{"compound": "strontium zirconium palladium antimonide (SrZrPd₂Sb₂)", "space_group": "R3m", "method": "PBEsol", "cell length a [Å]": 4.546, "c [Å]": 23.82, "crystallographic density Dx [g/cc]": 7.423, "average nearest-neighbor distance ⟨dNN⟩ [Å]": 2.714}
{"compound": "SrPbHf2O6", "space_group": "Pmm2", "system": "-1.5% biaxial strain in the (001) plane", "method": "PBE", "remark": "doubtful", "ΔE vs. the undeformed cell [meV/atom]": 6.003}
{"compound": "CO₈Si₃", "space_group": "C2", "method": "MACE-MPA-0+D3(BJ) (machine-learned potential)", "cell volume per atom [Å³/atom]": 11.6}
{"compound": "magnesium zinc oxide (MgZn₂O₃)", "space_group": "Cm", "method": "LDA", "cell length a [Å]": 11.63, "unit-cell parameter b [Å]": 3.218, "c [Å]": 7.555, "crystallographic density Dx [g/cc]": 4.928, "average nearest-neighbor distance ⟨dNN⟩ [Å]": 1.944, "conventional-cell β [deg]": 104.4}
{"compound": "Ge₂Sc₂Te₅", "space_group": "P-3m1", "system": "+2.4% biaxial strain parallel to (0001)", "method": "rev-vdW-DF2", "out-of-plane strain ε⊥ for the (0001) orientation [%]": -1.732}
{"compound": "In2GaP3", "space_group": "Imm2", "method": "GW (G0W0 from PBE)", "calculated min. direct gap [eV]": 1.460}
{"compound": "Cd5HgS2Se4", "space_group": "P3m1", "system": "+0.8% biaxial strain in the (0001) plane", "method": "r2SCAN", "calculated min. direct gap [eV]": 0.634}
{"compound": "ZrSiC2", "space_group": "P3m1", "system": "+2% biaxial strain in the (0001) plane, other dimensions held", "method": "HSE06", "calculated bandgap [eV]": 1.48}